Calculated properties

At the DFT-LDA level, Au substituting for Zn in AlGaZnO4 (space group Imma) (1 in 4) (remark: doubtful: the moment doesn't fit the electron count, so bands are partly filled on this k-mesh) shows a M_tot per cell of 0.695 Bohr magnetons and a maximum local spin moment of 0.323 Bohr magnetons.

According to PBE+D3(BJ), a neutral In-site vacancy (VIn) (site 1 of 2) in rhombohedral InS (indium monosulfide) (space group R3m, #160) (calculated in a cell of 28 atoms) (remark: doubtful) has a M_tot per cell of 0.240 Bohr magnetons and a maximum local spin moment of 0.022 Bohr magnetons.

At the DFT (PBE) level, As incorporated on the S sublattice (AsS) in B3 beryllium sulfide (3.7% As doping) shows a M_tot per cell of 0.998 Bohr magnetons and a maximum local spin moment of 0.251 Bohr magnetons.

At the PBE+D3(BJ) level, Nb substituting for W (site 1 of 2) in W2Mo2S5Se3 (space group P3m1) (1 in 6) (remark: doubtful) shows a M_tot per cell of 0.252 Bohr magnetons and a maximum local spin moment of 0.050 Bohr magnetons.

According to r2SCAN meta-GGA, a neutral Li-site vacancy (VLi) (site 1 of 3) in monoclinic MnLi2O3 (calculated in a cell of 36 atoms) (remark: doubtful) has a M_tot per cell of 0.003 Bohr magnetons and a maximum local spin moment of 2.676 Bohr magnetons.

According to PBE+D3(BJ), Nb substituting for Hf (site 2 of 2) in Hf2ZrS3Se3 (space group P3m1) (12.5% Nb) has a M_tot per cell of 0.999 Bohr magnetons and a maximum local spin moment of 0.534 Bohr magnetons.

At the DFT-LDA level, a neutral Pb-site vacancy (VPb) in a sheet of PbO (lead(II) oxide) (calculated in a cell of 36 atoms) shows a M_tot per cell of 2 Bohr magnetons and a maximum local spin moment of 0.105 Bohr magnetons.

According to r2SCAN meta-GGA, Hg substituting for Sc (6-fold site) in ScGaO3 (space group Cm) (1 in 6) has a M_tot per cell of 1 Bohr magnetons and a maximum local spin moment of 0.192 Bohr magnetons.

According to PBE+D3(BJ), a neutral Mg-on-Li antisite (MgLi) (site 1 of 5) in orthorhombic Li4Mg2SiSn (space group Cmm2, #35) (calculated in a cell of 32 atoms) (remark: doubtful) has a M_tot per cell of 0.000 Bohr magnetons and a maximum local spin moment of 0.000 Bohr magnetons.

At the r2SCAN meta-GGA level, P incorporated on the O sublattice (PO) (site 1 of 3) in orthorhombic Ti2LaKO6 (space group Amm2, #38) (8.33% P doping) shows a M_tot per cell of 1 Bohr magnetons and a maximum local spin moment of 0.428 Bohr magnetons.

At the PBE+D3(BJ) level, P incorporated on the Te sublattice (PTe) in hexagonal InTe (indium monotelluride) (space group P6_3/mmc, #194) (sublattice concentration 1/16) (remark: doubtful: the moment doesn't fit the electron count, so bands are partly filled on this k-mesh) shows a M_tot per cell of 0.545 Bohr magnetons and a maximum local spin moment of 0.045 Bohr magnetons.

At the DFT-LDA level, a neutral Al-site vacancy (VAl) (site 3 of 3) in monoclinic Al3Ga2YN6 (space group Cm, #8) (calculated in a cell of 36 atoms) shows a M_tot per cell of 3 Bohr magnetons and a maximum local spin moment of 0.468 Bohr magnetons.

At the RPBE level, Al incorporated on the Si sublattice (AlSi) in monoclinic SnSiO4 (space group Pc, #7) (sublattice concentration 1/4) shows a M_tot per cell of 1 Bohr magnetons and a maximum local spin moment of 0.450 Bohr magnetons.

According to r2SCAN meta-GGA, Ga incorporated on the Si sublattice (GaSi) (site 2 of 4) in rhombohedral SnSi4C5 (space group R3m, #160) (sublattice concentration 1/12) (remark: doubtful) has a M_tot per cell of 0.264 Bohr magnetons and a maximum local spin moment of 0.043 Bohr magnetons.

According to HSE06 hybrid DFT, Se incorporated on the Cl sublattice (SeCl) in rhombohedral Cs2Rb2PCl (space group R-3m, #166) (sublattice concentration 1/4) has a M_tot per cell of 1 Bohr magnetons and a maximum local spin moment of 0.136 Bohr magnetons.

According to DFT (PBE), Cu substituting for Mg in MgZnO2 (space group R-3m) (under -1.6% of biaxial strain in the (0001) plane ({111} on the underlying cubic axes), 1 in 7) has a M_tot per cell of 0.998 Bohr magnetons and a maximum local spin moment of 0.565 Bohr magnetons.

According to DFT (PBEsol), a neutral Zn vacancy in Zn2SSe (space group P-4m2) (32-atom cell) (remark: doubtful: the moment doesn't fit the electron count, so bands are partly filled on this k-mesh) has a M_tot per cell of 0.877 Bohr magnetons and a maximum local spin moment of 0.132 Bohr magnetons.

According to PBE+D3(BJ), Sb incorporated on the Se sublattice (SbSe) (site 2 of 3) in trigonal GaIn3Se3S (space group P3m1, #156) (sublattice concentration 1/12) (remark: doubtful) has a M_tot per cell of 0.333 Bohr magnetons and a maximum local spin moment of 0.086 Bohr magnetons.

At the r2SCAN+D3(BJ) level, a neutral H vacancy in H2CdO2 (space group P-3m1) (30-atom cell) shows a M_tot per cell of 0.996 Bohr magnetons and a maximum local spin moment of 0.697 Bohr magnetons.

At the DFT-LDA level, a neutral H interstitial (H_{i}) in rutile-type magnesium fluoride (calculated in a cell of 24 atoms) shows a M_tot per cell of 1 Bohr magnetons and a maximum local spin moment of 0.227 Bohr magnetons.

According to r2SCAN+rVV10, As incorporated on the Te sublattice (AsTe) (site 1 of 4) in rhombohedral Cd3MgTe4 (space group R3m, #160) (6.25% As doping) (remark: doubtful) has a M_tot per cell of 0.484 Bohr magnetons and a maximum local spin moment of 0.082 Bohr magnetons.

According to DFT (PBEsol), Sb substituting for Cd (site 3 of 3) in CdZnTe2 (space group P3m1) (1 in 12) (remark: doubtful: the moment doesn't fit the electron count, so bands are partly filled on this k-mesh) has a M_tot per cell of 0.558 Bohr magnetons and a maximum local spin moment of 0.150 Bohr magnetons.

At the DFT (PBEsol) level, a neutral N-site vacancy (VN) (site 1 of 4) in triclinic NbTaAl2N4O2 (space group P1, #1) (calculated in a cell of 30 atoms) shows a M_tot per cell of 1 Bohr magnetons and a maximum local spin moment of 0.129 Bohr magnetons.

At the DFT (PBEsol) level, a neutral N-site vacancy (VN) (site 4 of 8) in monoclinic GeSi2N4 (space group Pm, #6) (calculated in a cell of 28 atoms) (remark: doubtful) shows a M_tot per cell of 0.339 Bohr magnetons and a maximum local spin moment of 0.072 Bohr magnetons.